DFT results

We ran r2SCAN on Fe2Pd4CuPt in Cmmm (at 8 gigapascals) and found that its lowest optical phonon at the zone centre (negative if imaginary) is 49.44 cm⁻¹.